DFT results

Formula  Symmetry  Case  Method  Mean atomic volume [Å3/atom]
MgZrO₃  Amm2  -  PBEsol  14
Ag6In2BiSb  P-6m2  -  r2SCAN  23
HfTaNb₄B₈  C2/m  ε_biax = +2.25% in the (001) plane  PET-MAD-S 1.6 (machine-learned potential)  11
CoPtAs  F4̄3m  -  MS-B86bl  15